Relaxed structures from a DFT study of Al(CH3CH(CH2)CH3)2(CH3) adsorbed on Al-terminated D023-ZrAl3(110)

They can include metastable forms and reference structures, such as a clean host or a free molecule. Learned potentials proposed many of the starting structures, and made any amorphous part.

A slab (Al111C9H21Zr30), relaxed in rev-vdW-DF2 with the first 80 atoms held:
171
Lattice="16.5987 0 0 -7.5872 14.7631 0 0 0 27.5" pbc="T T F"
Al 8.299 0 6
Al 15.389 0.738 6
Al 5.881 1.476 6
Al 12.971 2.215 6
Al 3.462 2.953 6
Al 10.552 3.691 6
Al 1.044 4.429 6
Al 8.134 5.167 6
Al -1.375 5.905 6
Al 5.715 6.643 6
Al -3.794 7.382 6
Al 3.296 8.12 6
Al 10.386 8.858 6
Al 0.878 9.596 6
Al 7.968 10.334 6
Al -1.541 11.072 6
Al 5.549 11.81 6
Al -3.959 12.549 6
Al 3.131 13.287 6
Al -6.378 14.025 6
Al 3.546 0.37 7.417
Zr 10.692 1.2 7.417
Zr 1.07 1.753 7.417
Al 8.216 2.583 7.417
Al -1.292 3.323 7.417
Zr 5.854 4.153 7.417
Zr 12.831 4.705 7.417
Al 3.379 5.535 7.417
Al 10.47 6.275 7.417
Zr 1.017 7.105 7.417
Zr 7.994 7.658 7.417
Al -1.458 8.488 7.417
Al 5.633 9.228 7.417
Zr -3.82 10.058 7.417
Zr 3.157 10.611 7.417
Al 10.303 11.441 7.417
Al 0.796 12.181 7.417
Zr 7.942 13.011 7.417
Zr -1.68 13.563 7.417
Al 5.466 14.393 7.417
Al 8.299 0 8.834
Al 15.389 0.738 8.834
Al 5.881 1.476 8.834
Al 12.971 2.215 8.834
Al 3.462 2.953 8.834
Al 10.552 3.691 8.834
Al 1.044 4.429 8.834
Al 8.134 5.167 8.834
Al -1.375 5.905 8.834
Al 5.715 6.643 8.834
Al -3.794 7.382 8.834
Al 3.296 8.12 8.834
Al 10.386 8.858 8.834
Al 0.878 9.596 8.834
Al 7.968 10.334 8.834
Al -1.541 11.072 8.834
Al 5.549 11.81 8.834
Al -3.959 12.549 8.834
Al 3.131 13.287 8.834
Al -6.378 14.025 8.834
Zr 3.488 0.276 10.25
Al 10.634 1.106 10.25
Al 1.127 1.846 10.25
Zr 8.273 2.676 10.25
Zr -1.349 3.229 10.25
Al 5.797 4.059 10.25
Al 12.889 4.799 10.25
Zr 3.436 5.629 10.25
Zr 10.413 6.182 10.25
Al 0.96 7.012 10.25
Al 8.051 7.752 10.25
Zr -1.401 8.582 10.25
Zr 5.576 9.134 10.25
Al -3.877 9.964 10.25
Al 3.214 10.704 10.25
Zr 10.36 11.534 10.25
Zr 0.738 12.087 10.25
Al 7.885 12.917 10.25
Al -1.623 13.657 10.25
Zr 5.523 14.487 10.25
Al 8.296 0.003 11.564
Al 5.883 1.476 11.576
Al 3.468 2.95 11.583
Al 1.042 4.429 11.578
Al -1.379 5.903 11.583
Al -3.793 7.382 11.586
Al 10.385 8.857 11.584
Al 7.968 10.328 11.583
Al 5.55 11.809 11.578
Al 3.128 13.29 11.577
Al 15.36 0.754 11.718
Al 12.982 2.208 11.72
Al 10.533 3.702 11.725
Al 8.151 5.156 11.725
Al 5.703 6.649 11.721
Al 3.323 8.102 11.717
Al 0.884 9.592 11.687
Al -1.521 11.067 11.717
Al -3.969 12.562 11.708
Al -6.387 14.029 11.679
Zr 10.681 1.187 13.049
Zr 1.066 1.782 13.037
Zr 1.017 7.079 13.04
Zr 3.181 10.619 13.038
Zr 7.915 12.995 13.04
Zr 5.848 4.136 13.056
Zr 12.834 4.72 13.054
Zr 8.003 7.665 13.054
Zr -3.819 10.065 13.061
Zr -1.682 13.556 13.105
Al 3.464 0.263 13.386
Al 8.256 2.645 13.417
Al -1.346 3.254 13.404
Al 3.429 5.605 13.41
Al 10.424 6.199 13.409
Al -1.401 8.566 13.4
Al 5.593 9.149 13.405
Al 10.35 11.536 13.415
Al 0.74 12.063 13.402
Al 5.507 14.473 13.41
Al 5.848 1.467 14.214
Al 3.457 2.945 14.231
Al 1.041 4.43 14.231
Al -1.378 5.907 14.233
Al -3.791 7.396 14.237
Al 10.393 8.869 14.232
Al 7.973 10.332 14.233
Al 5.548 11.809 14.232
Al 3.132 13.282 14.218
Al 0.719 14.737 14.201
Al -6.454 14.068 14.443
Al 3.32 8.106 14.55
Al 0.93 9.557 14.465
Al 15.362 0.758 14.55
Al 12.972 2.213 14.555
Al 10.535 3.694 14.561
Al 8.149 5.155 14.561
Al 5.708 6.648 14.554
Al -3.97 12.505 14.617
Al -1.54 11.007 14.66
Al -1.903 13.156 16.126
H 8.204 0.342 16.384
H -4.933 13.18 16.363
H -1.585 10.031 16.81
C -1.277 11.093 16.802
C -3.932 13.133 16.861
H -0.201 11.129 17.024
H 1.24 12.776 16.955
H -4.025 10.368 17.123
H -3.807 14.208 17.113
H 10.917 10.981 17.274
C 0.409 14.745 17.429
H 5.899 0.492 17.465
C -1.064 14.338 17.502
H -1.801 11.493 17.688
C 1.362 13.582 17.696
H 2.412 13.913 17.658
C -4.709 10.91 17.793
H 7.672 2.038 18.087
C -4.194 12.308 18.138
H 9.367 1.497 18.21
C 8.318 1.18 18.327
H -6.156 13.167 18.538
H -1.263 13.892 18.498
H -4.858 10.305 18.701
H -3.252 12.204 18.709
H 1.178 13.155 18.696
C -5.187 13.039 19.05
H -4.817 14.037 19.326
H 8.155 0.92 19.386
H -5.368 12.472 19.976

A slab (Al111C9H21Zr30), relaxed in rev-vdW-DF2 with the first 80 atoms held:
171
Lattice="16.5987 0 0 -7.5872 14.7631 0 0 0 27.5" pbc="T T F"
Al 8.299 0 6
Al 15.389 0.738 6
Al 5.881 1.476 6
Al 12.971 2.215 6
Al 3.462 2.953 6
Al 10.552 3.691 6
Al 1.044 4.429 6
Al 8.134 5.167 6
Al -1.375 5.905 6
Al 5.715 6.643 6
Al -3.794 7.382 6
Al 3.296 8.12 6
Al 10.386 8.858 6
Al 0.878 9.596 6
Al 7.968 10.334 6
Al -1.541 11.072 6
Al 5.549 11.81 6
Al -3.959 12.549 6
Al 3.131 13.287 6
Al -6.378 14.025 6
Al 3.546 0.37 7.417
Zr 10.692 1.2 7.417
Zr 1.07 1.753 7.417
Al 8.216 2.583 7.417
Al -1.292 3.323 7.417
Zr 5.854 4.153 7.417
Zr 12.831 4.705 7.417
Al 3.379 5.535 7.417
Al 10.47 6.275 7.417
Zr 1.017 7.105 7.417
Zr 7.994 7.658 7.417
Al -1.458 8.488 7.417
Al 5.633 9.228 7.417
Zr -3.82 10.058 7.417
Zr 3.157 10.611 7.417
Al 10.303 11.441 7.417
Al 0.796 12.181 7.417
Zr 7.942 13.011 7.417
Zr -1.68 13.563 7.417
Al 5.466 14.393 7.417
Al 8.299 0 8.834
Al 15.389 0.738 8.834
Al 5.881 1.476 8.834
Al 12.971 2.215 8.834
Al 3.462 2.953 8.834
Al 10.552 3.691 8.834
Al 1.044 4.429 8.834
Al 8.134 5.167 8.834
Al -1.375 5.905 8.834
Al 5.715 6.643 8.834
Al -3.794 7.382 8.834
Al 3.296 8.12 8.834
Al 10.386 8.858 8.834
Al 0.878 9.596 8.834
Al 7.968 10.334 8.834
Al -1.541 11.072 8.834
Al 5.549 11.81 8.834
Al -3.959 12.549 8.834
Al 3.131 13.287 8.834
Al -6.378 14.025 8.834
Zr 3.488 0.276 10.25
Al 10.634 1.106 10.25
Al 1.127 1.846 10.25
Zr 8.273 2.676 10.25
Zr -1.349 3.229 10.25
Al 5.797 4.059 10.25
Al 12.889 4.799 10.25
Zr 3.436 5.629 10.25
Zr 10.413 6.182 10.25
Al 0.96 7.012 10.25
Al 8.051 7.752 10.25
Zr -1.401 8.582 10.25
Zr 5.576 9.134 10.25
Al -3.877 9.964 10.25
Al 3.214 10.704 10.25
Zr 10.36 11.534 10.25
Zr 0.738 12.087 10.25
Al 7.885 12.917 10.25
Al -1.623 13.657 10.25
Zr 5.523 14.487 10.25
Al 8.304 0.001 11.584
Al 5.882 1.477 11.578
Al 3.453 2.959 11.579
Al 1.035 4.434 11.576
Al -1.366 5.9 11.579
Al -3.785 7.376 11.581
Al 10.387 8.86 11.579
Al 7.966 10.34 11.582
Al 5.55 11.81 11.581
Al 3.13 13.286 11.585
Al 15.371 0.748 11.724
Al 12.987 2.203 11.724
Al 10.539 3.695 11.72
Al 8.164 5.149 11.721
Al 5.731 6.636 11.667
Al 3.323 8.104 11.739
Al 0.854 9.612 11.735
Al -1.555 11.084 11.668
Al -3.989 12.567 11.72
Al -6.368 14.016 11.721
Zr 5.853 4.127 13.043
Zr 8.02 7.672 13.039
Zr -3.842 10.045 13.043
Zr 3.153 10.605 13.044
Zr -1.681 13.592 13.039
Zr 10.686 1.182 13.056
Zr 1.076 1.768 13.054
Zr 12.841 4.717 13.054
Zr 1.022 7.113 13.102
Zr 7.928 12.998 13.055
Al 3.493 0.296 13.41
Al 8.265 2.651 13.405
Al -1.334 3.253 13.42
Al 3.476 5.663 13.372
Al 10.429 6.195 13.411
Al -1.387 8.637 13.382
Al 5.576 9.127 13.358
Al 10.341 11.516 13.405
Al 0.732 12.088 13.352
Al 5.505 14.458 13.405
Al 5.882 1.473 14.233
Al 3.473 2.952 14.224
Al 1.082 4.393 14.202
Al -1.432 5.921 14.205
Al -3.799 7.393 14.231
Al 10.383 8.858 14.234
Al 7.962 10.335 14.232
Al 5.531 11.786 14.226
Al 3.116 13.258 14.233
Al 0.715 14.759 14.234
Al 5.803 6.605 14.446
Al -1.61 11.135 14.449
Al 15.371 0.742 14.556
Al 12.983 2.199 14.556
Al 10.543 3.69 14.555
Al 8.162 5.148 14.556
Al -3.99 12.565 14.554
Al -6.375 14.018 14.555
Al 3.331 8.223 14.794
Al 0.942 9.69 14.793
Al 0.846 6.904 15.772
H 5.672 9.088 16.45
C 3.832 7.971 16.76
C 0.554 10.011 16.76
H 3.769 10.72 16.79
H 4.152 6.921 16.903
H 0.604 11.101 16.927
H 2.637 4.893 17.001
H -0.439 9.664 17.088
C 4.933 8.93 17.264
H 2.944 8.092 17.411
H 1.307 9.554 17.422
H -0.48 5.767 17.561
C 4.344 10.294 17.628
H 1.345 3.852 17.653
C 0.378 6.466 17.652
C 2.097 4.614 17.924
H 5.134 11.012 17.9
H -0.033 7.379 18.12
H 6.167 7.375 18.179
C 5.691 8.33 18.452
H 3.662 10.2 18.49
H 2.827 4.139 18.599
C 1.431 5.827 18.576
H 2.219 6.576 18.776
H 6.48 9.012 18.81
H 5.003 8.136 19.292
H 0.027 4.675 19.778
C 0.808 5.439 19.922
H 0.342 6.308 20.409
H 1.563 5.027 20.608

A slab (Al111C9H21Zr30), relaxed in rev-vdW-DF2 with the first 80 atoms held:
171
Lattice="16.5987 0 0 -7.5872 14.7631 0 0 0 27.5" pbc="T T F"
Al 8.299 0 6
Al 15.389 0.738 6
Al 5.881 1.476 6
Al 12.971 2.215 6
Al 3.462 2.953 6
Al 10.552 3.691 6
Al 1.044 4.429 6
Al 8.134 5.167 6
Al -1.375 5.905 6
Al 5.715 6.643 6
Al -3.794 7.382 6
Al 3.296 8.12 6
Al 10.386 8.858 6
Al 0.878 9.596 6
Al 7.968 10.334 6
Al -1.541 11.072 6
Al 5.549 11.81 6
Al -3.959 12.549 6
Al 3.131 13.287 6
Al -6.378 14.025 6
Al 3.546 0.37 7.417
Zr 10.692 1.2 7.417
Zr 1.07 1.753 7.417
Al 8.216 2.583 7.417
Al -1.292 3.323 7.417
Zr 5.854 4.153 7.417
Zr 12.831 4.705 7.417
Al 3.379 5.535 7.417
Al 10.47 6.275 7.417
Zr 1.017 7.105 7.417
Zr 7.994 7.658 7.417
Al -1.458 8.488 7.417
Al 5.633 9.228 7.417
Zr -3.82 10.058 7.417
Zr 3.157 10.611 7.417
Al 10.303 11.441 7.417
Al 0.796 12.181 7.417
Zr 7.942 13.011 7.417
Zr -1.68 13.563 7.417
Al 5.466 14.393 7.417
Al 8.299 0 8.834
Al 15.389 0.738 8.834
Al 5.881 1.476 8.834
Al 12.971 2.215 8.834
Al 3.462 2.953 8.834
Al 10.552 3.691 8.834
Al 1.044 4.429 8.834
Al 8.134 5.167 8.834
Al -1.375 5.905 8.834
Al 5.715 6.643 8.834
Al -3.794 7.382 8.834
Al 3.296 8.12 8.834
Al 10.386 8.858 8.834
Al 0.878 9.596 8.834
Al 7.968 10.334 8.834
Al -1.541 11.072 8.834
Al 5.549 11.81 8.834
Al -3.959 12.549 8.834
Al 3.131 13.287 8.834
Al -6.378 14.025 8.834
Zr 3.488 0.276 10.25
Al 10.634 1.106 10.25
Al 1.127 1.846 10.25
Zr 8.273 2.676 10.25
Zr -1.349 3.229 10.25
Al 5.797 4.059 10.25
Al 12.889 4.799 10.25
Zr 3.436 5.629 10.25
Zr 10.413 6.182 10.25
Al 0.96 7.012 10.25
Al 8.051 7.752 10.25
Zr -1.401 8.582 10.25
Zr 5.576 9.134 10.25
Al -3.877 9.964 10.25
Al 3.214 10.704 10.25
Zr 10.36 11.534 10.25
Zr 0.738 12.087 10.25
Al 7.885 12.917 10.25
Al -1.623 13.657 10.25
Zr 5.523 14.487 10.25
Al 5.886 1.47 11.564
Al 3.458 2.954 11.577
Al 1.04 4.43 11.583
Al -1.373 5.904 11.584
Al -3.791 7.377 11.585
Al 10.392 8.855 11.583
Al 7.971 10.332 11.581
Al 5.55 11.816 11.574
Al 3.128 13.293 11.561
Al 0.72 14.757 11.641
Al 15.38 0.747 11.717
Al 12.984 2.204 11.707
Al 10.524 3.708 11.743
Al 8.121 5.173 11.667
Al 5.688 6.662 11.719
Al 3.308 8.111 11.718
Al 0.86 9.608 11.724
Al -1.522 11.066 11.725
Al -3.973 12.553 11.719
Al -6.356 14.013 11.72
Zr 1.082 1.761 13.048
Zr 5.83 4.142 13.03
Zr 8.001 7.671 13.045
Zr 7.95 12.99 13.046
Zr 10.704 1.188 13.082
Zr 12.839 4.687 13.053
Zr 1.006 7.098 13.052
Zr -3.822 10.039 13.056
Zr 3.167 10.624 13.05
Zr -1.678 13.582 13.05
Al 5.556 14.472 13.345
Al 3.489 0.287 13.406
Al 8.267 2.666 13.399
Al -1.315 3.252 13.366
Al 3.417 5.616 13.402
Al 10.41 6.15 13.392
Al -1.412 8.564 13.415
Al 5.583 9.144 13.411
Al 10.358 11.509 13.412
Al 0.764 12.153 13.423
Al 5.846 1.492 14.191
Al 3.451 2.96 14.226
Al 1.043 4.429 14.236
Al -1.387 5.896 14.233
Al 12.794 7.355 14.237
Al 10.393 8.845 14.232
Al 7.973 10.326 14.231
Al 5.575 11.799 14.22
Al 3.191 13.252 14.171
Al 8.227 0.028 14.444
Al 8.073 5.189 14.448
Al 15.395 0.742 14.548
Al 13.031 2.215 14.514
Al 5.69 6.648 14.551
Al 3.3 8.116 14.553
Al 0.868 9.612 14.557
Al -1.516 11.079 14.556
Al -3.961 12.553 14.554
Al -6.366 14.013 14.557
Al 10.609 3.673 14.85
Al 10.392 0.796 15.824
H 5.337 14.087 16.505
H -0.206 14.453 16.533
C 8.393 0.126 16.618
H 7.862 3.675 16.659
C 10.653 4.223 16.814
H 10.625 5.331 16.786
H 11.688 3.973 17.119
H 3.31 12.696 17.072
H 8.237 1.064 17.181
H 1.351 14.176 17.258
C 11.496 0.635 17.479
H 12.09 1.568 17.523
H 8.142 5.227 17.506
C 4.866 14.189 17.506
C 8.23 4.129 17.597
H 4.784 12.019 17.788
C 4.112 12.892 17.806
H 9.716 2.623 17.924
C 9.675 3.728 17.889
H 14.168 0.537 18.275
H 10.873 0.633 18.393
H 7.545 3.812 18.399
H 6.695 13.538 18.517
C 6.002 14.395 18.514
H 3.645 12.939 18.804
C 10.095 4.233 19.275
H 10.068 5.335 19.305
H 11.121 3.916 19.517
H 5.599 14.511 19.534
H 9.425 3.856 20.064

A slab (Al111C9H21Zr30), relaxed in rev-vdW-DF2 with the first 80 atoms held:
171
Lattice="16.5987 0 0 -7.5872 14.7631 0 0 0 27.5" pbc="T T F"
Al 8.299 0 6
Al 15.389 0.738 6
Al 5.881 1.476 6
Al 12.971 2.215 6
Al 3.462 2.953 6
Al 10.552 3.691 6
Al 1.044 4.429 6
Al 8.134 5.167 6
Al -1.375 5.905 6
Al 5.715 6.643 6
Al -3.794 7.382 6
Al 3.296 8.12 6
Al 10.386 8.858 6
Al 0.878 9.596 6
Al 7.968 10.334 6
Al -1.541 11.072 6
Al 5.549 11.81 6
Al -3.959 12.549 6
Al 3.131 13.287 6
Al -6.378 14.025 6
Al 3.546 0.37 7.417
Zr 10.692 1.2 7.417
Zr 1.07 1.753 7.417
Al 8.216 2.583 7.417
Al -1.292 3.323 7.417
Zr 5.854 4.153 7.417
Zr 12.831 4.705 7.417
Al 3.379 5.535 7.417
Al 10.47 6.275 7.417
Zr 1.017 7.105 7.417
Zr 7.994 7.658 7.417
Al -1.458 8.488 7.417
Al 5.633 9.228 7.417
Zr -3.82 10.058 7.417
Zr 3.157 10.611 7.417
Al 10.303 11.441 7.417
Al 0.796 12.181 7.417
Zr 7.942 13.011 7.417
Zr -1.68 13.563 7.417
Al 5.466 14.393 7.417
Al 8.299 0 8.834
Al 15.389 0.738 8.834
Al 5.881 1.476 8.834
Al 12.971 2.215 8.834
Al 3.462 2.953 8.834
Al 10.552 3.691 8.834
Al 1.044 4.429 8.834
Al 8.134 5.167 8.834
Al -1.375 5.905 8.834
Al 5.715 6.643 8.834
Al -3.794 7.382 8.834
Al 3.296 8.12 8.834
Al 10.386 8.858 8.834
Al 0.878 9.596 8.834
Al 7.968 10.334 8.834
Al -1.541 11.072 8.834
Al 5.549 11.81 8.834
Al -3.959 12.549 8.834
Al 3.131 13.287 8.834
Al -6.378 14.025 8.834
Zr 3.488 0.276 10.25
Al 10.634 1.106 10.25
Al 1.127 1.846 10.25
Zr 8.273 2.676 10.25
Zr -1.349 3.229 10.25
Al 5.797 4.059 10.25
Al 12.889 4.799 10.25
Zr 3.436 5.629 10.25
Zr 10.413 6.182 10.25
Al 0.96 7.012 10.25
Al 8.051 7.752 10.25
Zr -1.401 8.582 10.25
Zr 5.576 9.134 10.25
Al -3.877 9.964 10.25
Al 3.214 10.704 10.25
Zr 10.36 11.534 10.25
Zr 0.738 12.087 10.25
Al 7.885 12.917 10.25
Al -1.623 13.657 10.25
Zr 5.523 14.487 10.25
Al 8.299 -0.001 11.584
Al 5.881 1.471 11.583
Al 3.463 2.951 11.578
Al 1.041 4.431 11.576
Al -1.378 5.908 11.563
Al -3.791 7.381 11.576
Al 10.392 8.855 11.583
Al 7.966 10.334 11.578
Al 5.546 11.808 11.583
Al 3.131 13.287 11.586
Al 15.396 0.733 11.686
Al 12.991 2.209 11.717
Al 10.543 3.704 11.709
Al 8.126 5.17 11.681
Al 5.686 6.659 11.718
Al 3.308 8.113 11.72
Al 0.859 9.607 11.724
Al -1.523 11.061 11.725
Al -3.971 12.554 11.721
Al -6.351 14.007 11.717
Zr 1.095 1.761 13.037
Zr 5.829 4.137 13.041
Zr 1.007 7.091 13.049
Zr 7.991 7.686 13.038
Zr 7.942 12.983 13.04
Zr 10.693 1.206 13.061
Zr 12.83 4.697 13.105
Zr -3.826 10.041 13.056
Zr 3.16 10.625 13.054
Zr -1.671 13.57 13.054
Al 3.507 0.291 13.405
Al 8.265 2.678 13.418
Al -1.346 3.204 13.401
Al 3.421 5.615 13.409
Al 10.389 6.167 13.389
Al -1.418 8.55 13.417
Al 5.579 9.158 13.404
Al 10.354 11.51 13.41
Al 0.75 12.104 13.409
Al 5.524 14.47 13.398
Al 8.306 0.01 14.232
Al 5.886 1.474 14.233
Al 3.462 2.95 14.232
Al 1.046 4.423 14.217
Al -1.367 5.878 14.2
Al 12.773 7.371 14.214
Al 10.382 8.849 14.231
Al 7.966 10.334 14.231
Al 5.547 11.812 14.233
Al 3.134 13.301 14.237
Al 8.061 5.208 14.447
Al 15.443 0.697 14.462
Al -6.353 14.01 14.55
Al 10.544 3.647 14.621
Al 5.689 6.663 14.55
Al 3.298 8.117 14.555
Al 0.861 9.598 14.561
Al -1.525 11.06 14.561
Al -3.965 12.552 14.554
Al 12.973 2.146 14.657
Al 12.618 4.291 16.128
H 9.593 4.308 16.381
H -1.449 6.223 16.375
H 12.931 1.165 16.81
C 13.249 2.224 16.796
H -0.835 3.892 16.945
C 10.597 4.266 16.873
H 14.327 2.251 17.006
H 10.512 1.502 17.121
H 10.718 5.341 17.127
H 8.856 2.106 17.297
C -1.654 5.866 17.422
C 13.469 5.468 17.502
H 12.851 6.388 17.468
H 0.345 5.022 17.645
H 12.741 2.63 17.688
C -0.707 4.697 17.686
C 9.835 2.037 17.803
C 10.348 3.436 18.149
H -1.962 7.925 18.076
H -0.27 7.373 18.192
C -1.32 7.064 18.316
H 13.273 5.022 18.498
H 8.388 4.288 18.571
H 9.701 1.427 18.709
H 11.296 3.332 18.712
H -0.89 4.27 18.686
C 9.361 4.159 19.074
H 9.732 5.157 19.352
H -1.479 6.807 19.376
H 9.19 3.587 19.999
